Al5Cu2Rh5NbTi (P4mm, no. 99) by PBE (remark: doubtful: it includes the strain energy of another functional's geometry) => excess enthalpy over a mechanical mixture of P4mm Ti2Rh5Cu2Al5 and P4mm Nb2Rh5Cu2Al5 4.072 meV atom⁻¹